Calculated properties

With PBEsol on HSE06 geometries, we obtain for Ga on In's site next to Mo on In's site in bixbyite In2O3 (Ia-3) (charge +1, spin 1, on the In site with 6 O at a mean 2.18 Å and the In site with 6 O at a mean 2.19 Å, about C1 symmetry, nucleus: O with 1 Mo at 2.00 Å, 1 Ga at 2.24 Å and 2 In at 2.24 to 2.27 Å, 2.0 Å from the atom with the most spin) (remark: not a gapped ground state in this method; the sign means little, as η is near 1) a quadrupole coupling eQVzz/h of ¹⁷O of 2.22 MHz.
With r²SCAN on HSE06 geometries, we obtain for C on O's site next to S on O's site in monoclinic HfO2 (P21/c) (charge +1, spin 1/2, on the O site with 3 Hf at a mean 2.08 Å and the O site with 3 Hf at a mean 2.08 Å, about C1 symmetry, nucleus: O with 3 Hf at 2.04 to 2.27 Å, 2.71 Å from the atom with the most spin) a quadrupole coupling eQVzz/h of ¹⁷O of 0.79 MHz and a net spin on the atom (in its Voronoi cell) of 0.036 electrons.
Calculations on the In–Al complex (In_Sn–Al_Sn) in rutile SnO2 (charge -1, spin 1/2, about Cs symmetry, nucleus: O with 1 Al at 2.06 Å, 1 Sn at 2.18 Å and 1 In at 2.31 Å, with the most spin) with r²SCAN on HSE06 geometries yield a quadrupole coupling eQVzz/h of ¹⁷O of -11.1 MHz and a net spin on the atom (in its Voronoi cell) of 0.778 electrons.
Calculations on C on O's site next to Ge on Ga's site in β-Ga2O3 (C2/m) (charge 0, spin 1/2, on the Ga site with 4 O at a mean 1.84 Å and the O site with 3 Ga at a mean 1.87 Å, about C1 symmetry, nucleus: O with 1 Ge at 1.79 Å and 2 Ga at 1.98 to 2.03 Å, 2.97 Å from the atom with the most spin) with DD-PBE0 on HSE06 geometries (remark: the sign means little, as η is near 1) yield a quadrupole coupling eQVzz/h of ¹⁷O of 5.54 MHz.
With HSE06, we obtain for Cr on Hf's site in HfZrO4 (Pc) (polar orthorhombic phase, Hf and Zr in alternate (001) planes, charge -2, spin 2, about C1 symmetry, nucleus: O with 2 Zr at 2.06 to 2.18 Å and 1 Hf at 2.11 Å, 2.5 Å from the atom with the most spin) (remark: the sign means little, as η is near 1) a quadrupole coupling eQVzz/h of ¹⁷O of 1.51 MHz and a field-gradient asymmetry η of 0.99.
With r²SCAN on HSE06 geometries, we obtain for the Si–La complex (Si_Al–La_Al) in corundum (Al2O3) (charge 0, spin 1/2, about C1 symmetry, nucleus: O with 2 Al at 1.71 to 1.80 Å and 1 La at 2.09 Å, 2.35 Å from the atom with the most spin) (remark: this charge is never the stable one) a quadrupole coupling eQVzz/h of ¹⁷O of 2.95 MHz and a net spin on the atom (in its Voronoi cell) of 0.106 electrons.
With DD-PBE0 on HSE06 geometries, we obtain for a Cd-on-Si substitution (Cd_Si) in α-quartz SiO2 (P3221) (charge -1, spin 1/2, about C1 symmetry, nucleus: O with 1 Si at 1.57 Å and 1 Cd at 2.05 Å, 2.97 Å from the atom with the most spin) (remark: the sign means little, as η is near 1) a quadrupole coupling eQVzz/h of ¹⁷O of 3.13 MHz.
Calculations on a W-on-Ge substitution (W_Ge) in rutile GeO2 (P42/mnm) (charge +1, spin 1/2, about D2h symmetry, nucleus: O with 3 Ge at 1.87 to 1.92 Å, 3.46 Å from the atom with the most spin, mean of 4 alike) with r²SCAN on HSE06 geometries yield a quadrupole coupling eQVzz/h of ¹⁷O of 7.95 MHz and a net spin on the atom (in its Voronoi cell) of 0.006 electrons.
With r²SCAN on HSE06 geometries, we obtain for a Ru-on-Zr substitution (Ru_Zr) in monoclinic ZrO2 (charge +2, spin 1, about C1 symmetry, nucleus: O with 1 Ru at 1.84 Å and 2 Zr at 2.29 to 2.30 Å, 1.84 Å from the atom with the most spin) (remark: the ground state is unsure) a quadrupole coupling eQVzz/h of ¹⁷O of -5.28 MHz and a net spin on the atom (in its Voronoi cell) of 0.178 electrons.
With r²SCAN on HSE06 geometries, we obtain for F on O's site next to Mg on Ti's site in rutile TiO2 (P42/mnm) (charge 0, spin 1/2, about C1 symmetry, nucleus: O with 3 Ti at 1.93 to 2.00 Å, 2.71 Å from the atom with the most spin, mean of 2 alike) (remark: this charge is never the stable one) a quadrupole coupling eQVzz/h of ¹⁷O of 1.23 MHz and a net spin on the atom (in its Voronoi cell) of 0.029 electrons.
With r²SCAN on HSE06 geometries, we obtain for the H–Y complex (H_i–Y_Hf) in HfSiO4 (I41/amd) (charge +1, spin 1/2, about C1 symmetry, nucleus: O with 1 Si at 1.68 Å, 1 Hf at 2.18 Å and 1 Y at 2.63 Å, with the most spin) a quadrupole coupling eQVzz/h of ¹⁷O of -6.78 MHz and a net spin on the atom (in its Voronoi cell) of 0.448 electrons.
Calculations on Rh on Ti's site in tetragonal SrTiO3 (I4/mcm) (charge 0, spin 1/2, about C1 symmetry, nucleus: O with 1 Rh at 1.93 Å, 1 Ti at 2.02 Å and 3 Sr at 2.65 to 2.75 Å, 1.93 Å from the atom with the most spin) with r²SCAN on HSE06 geometries (remark: some of the distortion may be the host's own) yield a quadrupole coupling eQVzz/h of ¹⁷O of -5.22 MHz and a net spin on the atom (in its Voronoi cell) of 0.113 electrons.